First-principles data

Crystal, Case, Theory, Remark, Lower limit of log10 of the uptake rate on Ru(0001) over that on SiOCH (150 °C), Lower limit of log10 of the uptake rate on Ru(0001) over that on SiOCH (250 °C), Lower limit of log10 of the uptake rate on Ru(0001) over that on SiOCH (350 °C), Upper limit of log10 of the uptake rate on Ru(0001) over that on SiOCH (150 °C), Upper limit of log10 of the uptake rate on Ru(0001) over that on SiOCH (250 °C), Upper limit of log10 of the uptake rate on Ru(0001) over that on SiOCH (350 °C)
"adsorbate-free Ru(0001) against model SiOCH (methylated a-SiO₂, 2.8 Si-bound CH₃ and 1.4 OH per square nanometre)", "initial uptake of (1-ethyl-1,4-cyclohexadiene)(ethylbenzene)ruthenium after the inhibitor acetylacetone (enol) (100 Pa; a full layer wherever it stays), precursor partial pressure 10 Pa", transition-state theory on r²SCAN+rVV10 (no better than guessing on published processes), "this method missed its lab check on sticking probabilities; first steps on ideal surfaces, not a film's selectivity; one patch of a glass that a learned potential made; the limits are for a further step that takes 1 s or no time; the slab may have a lower form; this approach missed its lab check on selectivity; uptake on Ru(0001) is rough; uptake on SiOCH may be too low", -11.9, -9.2, -7.3, -9.8, -5.0, -2.5